Calculated properties

We ran DFT-r2SCAN on palladium silicide (Pd2Si) (P-62m, hexagonal) (Fe2P structure, under uniaxial tensile stress along [10-10]) (remark: past the first instability in r2SCAN) and found that its distance between the Pd-Si neighbours that the load stretches most (at 20% tensile strain) is 2.879 Å, its distance between the Pd-Si neighbours that the load stretches most (at 22.5% tensile strain) is 2.997 Å, its distance between the Pd-Si neighbours that the load stretches most (at 25% tensile strain) is 3.117 Å, its distance between the Pd-Si neighbours that the load stretches most (at 27.5% tensile strain) is 3.231 Å, its distance between the Pd-Si neighbours that the load stretches most (at 30% tensile strain) is 3.340 Å and its distance between the Pd-Si neighbours that the load stretches most (at 32.5% tensile strain) is 3.448 Å.

We ran ωB97M-V//ωB97X-D3(BJ) on the gas-phase dissociation ScH(OiPr)2⁻ → ScH(OiPr) + OiPr⁻ (remark: not checked against measurements) and found that its dissociation energy at 0 K is 3.71 eV.

We ran DFT-r2SCAN on an O atom (bonded to 2 Ga and 1 Zn at 1.79 to 1.96 Å) in amorphous oxide with a metal composition of In:Ga:Zn = 1:4:1 (pristine, quenched model 7) (remark: such values missed their lab check; a learned potential made the glass) and found that its quadrupole coupling C_Q of ¹⁷O is 5.14 MHz and its field-gradient asymmetry η is 0.38.

When perovskite BaTiO3 with 1 Ca for Ba and 1 Zr for Ti in 8 formula units (one quasi-random cell, stress-free, space group R3m, pseudocubic axes a ≤ b ≤ c) is calculated with DFT-PBEsol (remark: not checked against measurements; the cell is polar, so this may be a frozen ferroelectric's response; includes local shifts around the defects), the ionic polarization from formal charges is 24.5 μC/cm².

When F⁻-containing aqueous H2O2 oxidation of Si(OH)2F-CH2SiH3 at its Si-C bond (cluster model of SiC or SiCO) (stepwise oxidation mechanism, with 3 additional explicit waters, etchant as a preformed complex at 1 M) is calculated with LC-ωPBE-D3(BJ)/SMD//B3LYP-D4 (remark: this method missed its lab check), the Gibbs energy of the reactant complex relative to the separated reactants (25 °C) is 8.3 kJ/mol, the Gibbs energy of the first transition state relative to the separated reactants (Si-O forms and H transfer, 25 °C) is 52.1 kJ/mol, the Gibbs energy of the intermediate relative to the separated reactants (adduct, 25 °C) is 44.4 kJ/mol, the Gibbs energy of the second transition state relative to the separated reactants (C-O forms, Si-C breaks, O-O breaks and H transfer, 25 °C) is 167.1 kJ/mol and the Gibbs energy of the product complex relative to the separated reactants (25 °C) is -294.6 kJ/mol.

We ran RPBE on r²SCAN geometries on a tin-on-titanium substitution (Sn_Ti) in titanium silicon carbide (Ti3SiC2) (P63/mmc, hexagonal) (most stable of the symmetry-inequivalent sites) (remark: not checked against measurements) and found that its solution energy (against bulk Sn and bulk Ti) is 4.73 eV.

When an O atom (bonded to 3 In and 1 Zn; 3.04 Å from the defect) at an O vacancy holding one H (charge +1; as H on metal; the missing O was bonded to 2 In, 1 Ga and 1 Zn; nearest metals Ga at 1.7 Å, In at 2.2 Å, In at 2.5 Å, Zn at 2.5 Å and Ga at 3.2 Å) in amorphous oxide with a metal composition of In:Ga:Zn = 2:1:3 is calculated with DFT-r2SCAN (remark: not checked against measurements; a learned potential made the glass; without the cell's charged background, about 0.2 eV higher per unit of positive charge; with the core hole its sign may differ), the initial-state O 1s binding-energy shift (relative to its element's mean in the defect-free film) is 0.47 eV and the initial-state O 1s binding-energy shift (relative to the same atom without the defect) is 0.10 eV.

When surface decomposition of CH2C(O)CHC* to CH2CCHC* + O* on the Al termination of Ni2Al3(10-11) is calculated with rev-vdW-DF2, the C-O distance in the transition state (breaking bond) is 2.03 Å, the magnitude of the transition state's imaginary frequency (rigid slab) is 407 cm-1, the net Bader charge on the adsorbate in the transition state is -4.44 e and the zero-point correction to the forward barrier is -0.11 eV.

When single Sr atom on unsupported 1H-phase MoTe2 monolayer with one Mo atom removed (initial adsorption site, periodic layer of 62 atoms per supercell) is calculated with r²SCAN+rVV10 (remark: the spin state depends on the k-mesh), the highest filled level relative to the vacuum (on the atom's side) is -3.72 eV and the lowest empty level relative to the vacuum (on the atom's side) is -3.43 eV.

We ran DFT-r2SCAN on Zn2SnO4 (P4122) with Ge on 3.12% of the Zn sites (7.7×10²⁰ cm⁻³) (periodic array of neutral dopants, site beside 6 O, at the undoped r2SCAN lattice, site symmetry 2) (remark: the same calculation in HSE06 missed its lab check; another form is close in energy, and other methods may prefer it) and found that its change from spin-orbit coupling in the optical effective mass (undoped host with as many electrons in rigid bands) is 0.0 %.

We ran r²SCAN on HSE06 geometries on a complex of a zirconium-on-lanthanum substitution and a fluorine-on-oxygen substitution (Zr_La–F_O) in A-type lanthanum oxide (charge -1, spin 1/2, on the O site with 6 La at a mean 2.73 Å, about C1 symmetry, nucleus: Zr with 5 O at 2.05 to 2.20 Å, part of the defect, 4.22 Å from the atom with the most spin) (remark: the cell is far too small for this state) and found that its quadrupole coupling eQVzz/h of ⁹¹Zr is -71.8 MHz and its net spin on the atom (in its Voronoi cell) is 0.005 electrons.

We ran r²SCAN on HSE06 geometries on a complex of a boron-on-nitrogen antisite and an aluminum-on-boron substitution (B_N–Al_B) in hexagonal boron nitride (at the measured lattice, charge +1, spin 1/2, about Cs symmetry, nucleus: N with 3 B at 1.51 Å and 1 Al at 1.99 Å, 3.87 Å from the atom with the most spin) (remark: in a test radical the isotropic part was over 25% off the all-electron value) and found that its isotropic ¹⁴N hyperfine coupling a is 3.32 MHz and its axial ¹⁴N hyperfine coupling b (A∥ = a + 2b) is 0.72 MHz.

When F on O's site in amorphous Ga-Zn oxide (Ga:Zn = 2:1) (mean over sites) is calculated with HISS (remark: a learned potential made the glass; not checked against measurements), the Fermi level, counted upwards from the conduction band minimum, at which the ion takes two electrons and parts into a neutral O vacancy and a distant ion (charge +1) is -0.17 eV.

We ran r²SCAN on HSE06 geometries on interstitial W in zinc-blende GaAs (F-43m) (charge +3, spin 3/2, about Td symmetry, nucleus: Ga with 4 As at 2.44 to 2.47 Å, 6.23 Å from the atom with the most spin, mean of 12 alike) (remark: the isotropic part lacks core polarization; in a test radical the isotropic part was over 25% off the all-electron value) and found that its isotropic ⁶⁹Ga hyperfine coupling a is 1.77 MHz and its axial ⁶⁹Ga hyperfine coupling b (A∥ = a + 2b) is 0.16 MHz.

When an O atom (bonded to 3 In and 1 Ga; 3.23 Å from the defect) at an O vacancy (charge 0; the missing O was bonded to 2 In and 2 Ga; nearest metals Ga at 1.6 Å, In at 2.1 Å, Ga at 2.2 Å, In at 2.4 Å and Ga at 3.4 Å) in amorphous In-Ga mixed oxide with a molar In-to-Ga ratio of 2:1 is calculated with DFT-r2SCAN (remark: not checked against measurements; a learned potential made the glass; the structure isn't a minimum in HSE06; with the core hole its sign may differ), the initial-state O 1s binding-energy shift (relative to its element's mean in the defect-free film) is 0.07 eV and the initial-state O 1s binding-energy shift (relative to the same atom without the defect) is 0.10 eV.

When gaseous PhPO3H2 (name: phenylphosphonic acid) is calculated with binary-encounter-Bethe (BEB) theory on G0W0 levels//ωB97X-D3(BJ) (remark: not checked against measurements), the total electron-impact ionization cross section at 10 eV is 0.107 Å², the total electron-impact ionization cross section at 12 eV is 0.822 Å², the total electron-impact ionization cross section at 15 eV is 2.76 Å², the total electron-impact ionization cross section at 20 eV is 7.09 Å², the total electron-impact ionization cross section at 30 eV is 13.9 Å² and the total electron-impact ionization cross section at 50 eV is 19.9 Å².